First-principles data

compound; symmetry; case; theory; result
Cu3SbSe4; I-42m; -2.25% biaxial strain in the (110) plane, other dimensions held; BEEF-vdW; DOS within ~0.2 eV of EF 0.255 states/eV per atom
Al3Rh2Fe; P4/mmm; sheared by +1.8% between the [100] and [001] axes; WC; DOS within ~0.2 eV of EF 0.527 states/eV per atom
Cu3AgPd2; P4/mmm; -; r²SCAN+D3(BJ); "DOS within ~0.2 eV of EF 0.214 states/eV per atom; ΔE relative to I4/mmm 5.84 meV atom⁻¹"
Al4CuAg3; Pmmm; -; HSE06; DOS within ~0.2 eV of EF 0.272 states/eV per atom
PbHgTe2; Amm2; -; HSE06; DOS within ~0.2 eV of EF 0.398 states/eV per atom
Ni2WTiSi4; P2/m; -; r2SCAN; DOS within ~0.2 eV of EF 0.420 states/eV per atom
RhNiAgTi3; Amm2; on the lattice of RhNiAgAl3; BEEF-vdW; DOS within ~0.2 eV of EF 1.349 states/eV per atom
AlCuPd2; P4/mmm; -; PBEsol; "DOS within ~0.2 eV of EF 0.181 states/eV per atom; mean carrier speed at the Fermi energy 6.879 10⁵ m/s"
InAgAu4; Cmmm; -; r2SCAN; DOS within ~0.2 eV of EF 0.287 states/eV per atom
CdTi2Sc2Sb; I4mm; -; LDA; "DOS within ~0.2 eV of EF 1.745 states/eV per atom; max. atomic spin moment ms 0.000 μ_B"
TaB2; P6/mmm; on the lattice of CrB2; r²SCAN+rVV10; "DOS within ~0.2 eV of EF 0.235 states/eV per atom; mean carrier speed at the Fermi energy 11.20 10⁵ m/s; Hill-averaged shear modulus GH 344.1 GPa; Young's modulus E in the Hill approximation 857.4 GPa; C11 987.5 GPa; C12 289.7 GPa"
Zn5Pd4Rh; P4/mmm; +2% [001] uniaxial strain; PBEsol; "DOS within ~0.2 eV of EF 0.314 states/eV per atom; E(ε) − E(0) 2.227 meV atom⁻¹; uniaxial tensile stress (negative in compression) 2.338 GPa"